Computed values

We ran DFT (PBEsol) on orthorhombic Ga8 Ir1 La4 Mg2 Rh5 (Fmm2) and found that its volume is 19.1 Å^3/atom.